Simulation summary

Q: What does rev-vdW-DF2 give for EtCOOH adsorbed on bare Co(0001) (molecular adsorbate, areal density 1.19 nm⁻²)?
A: The closest bonding distance of adsorbate O to surface Co is 2.02 angstrom.